Computed values

1. WCo3 [P-6m2], (11-23) surface: r2SCAN meta-GGA (remark: perhaps lowered by a distortion) surface energy 2.21 J/m²
2. HgTeSe<sub>2</sub> [C2/m], (201) surface plane: r²SCAN+rVV10 surface energy 0.29 J/m²
3. K<sub>2</sub>B<sub>4</sub>O<sub>5</sub>(OH)<sub>4</sub>·H<sub>2</sub>O [P-1], (001) surface plane: r2SCAN meta-GGA surface energy 0.30 J/m²
4. Be<sub>3</sub>Ru [I4/mmm], (101) surface plane: r2SCAN meta-GGA surface energy 2.61 J/m²
5. PtTa11N12 [R32], (01-12) surface: r2SCAN meta-GGA surface energy 2.16 J/m²
6. Zn<sub>3</sub>MgS<sub>4</sub> [Pmn2<sub>1</sub>], (010) surface plane: r2SCAN meta-GGA surface energy 0.50 J/m²
7. zirconium ditelluride [P-3m1], (0001) surface plane: vdW-DF3-opt2 surface energy 0.22 J/m²
8. InNiY<sub>2</sub>Ge<sub>5</sub> [Amm2], (102) surface plane, without spin polarization: r2SCAN meta-GGA surface energy 1.04 J/m²
9. ReTi<sub>2</sub>B<sub>2</sub> [P4/mbm], (211) surface plane: r2SCAN meta-GGA surface energy 3.47 J/m²
10. CdHg<sub>4</sub>Se<sub>4</sub>S [Imm2], (152) surface plane: r2SCAN meta-GGA surface energy 0.24 J/m²
11. Hg<sub>4</sub>Se<sub>3</sub>S [Pmn2<sub>1</sub>], (100) surface plane: r²SCAN+rVV10 surface energy 0.26 J/m²
12. Ga<sub>2</sub>TiMg [P4/mmm], (110) surface plane: r2SCAN meta-GGA surface energy 1.31 J/m²
13. Al<sub>2</sub>Fe<sub>3</sub>Mn<sub>4</sub> [P-1], (2-12) surface plane: r2SCAN meta-GGA surface energy 1.90 J/m²
14. CsI<sub>7</sub> [Cmcm], (021) surface plane: r²SCAN+rVV10 surface energy 0.11 J/m²
15. Lu2Co2P2N [C2/m], (001) surface: r2SCAN meta-GGA surface energy 1.01 J/m²
16. beta-YAl3 [R-3m], (0001) surface: r2SCAN meta-GGA surface energy 1.33 J/m²